Computed values

Q: What does r2SCAN give for LiAlSe2 in I-42d?
A: The mass per unit volume is 3.435 g/cm^3, the mean NN distance is 2.436 Å, the cell length a is 5.870 Å, the c-axis length is 10.77 Å and the average distance from the Se site to its 4 nearest neighbors is 2.476 Å.

Q: What does r2SCAN give for rhombohedral HfZnO3 in R-3?
A: The mass per unit volume is 8.407 g/cm^3, the mean NN distance is 2.032 Å, the cell length a is 5.334 Å, the c-axis length is 14.04 Å and the average distance from the Zn site to its 6 nearest neighbors is 2.162 Å.

Task: estimate the r2SCAN result for HfScIn in P4/nmm.
Answer: mass per unit volume 7.933 g/cm^3, mean NN distance 3.024 Å, cell length a 4.252 Å, c-axis length 7.833 Å and average distance from the Sc site to its 9 nearest neighbors 3.176 Å

Task: estimate the PBEsol result for Mg4HfAg in P4/mmm.
Answer: mass per unit volume 5.215 g/cm^3, mean NN distance 2.974 Å, cell length a 3.121 Å, c-axis length 12.54 Å and average distance from the Hf site to its 12 nearest neighbors 3.117 Å

Q: What does r2SCAN give for cubic Zr3HfN in Pm-3m?
A: The mass per unit volume is 8.214 g/cm^3, the mean NN distance is 2.464 Å, the cell length a is 4.551 Å and the average distance from the N site to its 6 nearest neighbors is 2.275 Å.

Q: What does r2SCAN give for tetragonal MgBeGe2As4 in I-42m?
A: The mass per unit volume is 4.499 g/cm^3, the mean NN distance is 2.344 Å, the cell length a is 5.627 Å, the c-axis length is 11.15 Å and the average distance from the Mg site to its 4 nearest neighbors is 2.541 Å.

Task: estimate the r2SCAN result for rhombohedral Al4Pt2Rh in R-3m.
Answer: mass per unit volume 9.452 g/cm^3, mean NN distance 2.538 Å, cell length a 4.218 Å, c-axis length 20.56 Å and average distance from the Pt site to its 11 nearest neighbors 2.685 Å

Q: What does r2SCAN give for rhombohedral AgNaF6 in R-3?
A: The mass per unit volume is 3.666 g/cm^3 and the mean NN distance is 1.943 Å.

Q: What does r2SCAN give for Pb2Si3C4Ge in I-4m2?
A: The mass per unit volume is 6.781 g/cm^3, the mean NN distance is 2.063 Å, the cell length a is 3.465 Å, the c-axis length is 25.26 Å and the average distance from the Pb site to its 4 nearest neighbors is 2.270 Å.

Q: What does r2SCAN give for MgZn2O3 in P-3m1?
A: The mass per unit volume is 5.853 g/cm^3, the mean NN distance is 2.117 Å, the cell length a is 3.008 Å, the c-axis length is 7.350 Å and the average distance from the Zn site to its 6 nearest neighbors is 2.139 Å.

Q: What does r2SCAN give for In3NP2 in P63mc?
A: The mass per unit volume is 5.248 g/cm^3, the mean NN distance is 2.360 Å, the cell length a is 3.962 Å, the c-axis length is 19.57 Å and the In-site bond distance averaged over the first neighbor shell is 2.421 Å.

Task: estimate the r2SCAN result for tetragonal ordered Pt4NiZn0.5Hg0.5 in I4/mmm.
Answer: mass per unit volume 18.23 g/cm^3, mean NN distance 2.688 Å, cell length a 3.937 Å, c-axis length 22.85 Å, mean separation ⟨d⟩ between zinc and its 12 closest neighbors 2.797 Å and mean separation ⟨d⟩ between mercury and its 12 closest neighbors 2.797 Å